Calculated properties

Calculations on delta′-NbN in P63/mmc (started as P63/mmc (form 2)) with DFT (LDA) (remark: doubtful: it includes the strain energy of another functional's geometry) yield a ΔE relative to P63/mmc (form 1) of -174.1 meV per atom.